According to optB88-vdW//rev-vdW-DF2, the *TaNBr$_{3}$ + *H → *TaNBr$_{2}$ + *HBr step over N-terminated ε-phase TaN(10-11) (remark: the same calculation in rev-vdW-DF2 missed its lab check; only an estimate, as no saddle converged) has an activation energy E$_{a}$ (reference: reactants adsorbed separately) of 2.44 eV.
According to RPBE//rev-vdW-DF2, the reaction H2* + O* → OH* + H* on Mo(110) precovered with 8.0 O per nm² (1.12 nm² cell) (remark: the layer rearranges into a higher form than its reference, and a lower one may exist) has an activation energy E$_{a}$ (reference: reactants adsorbed separately) of 0.98 eV and a reverse barrier height, E$_{b}$,rev, from products at infinite separation on the surface of 1.02 eV.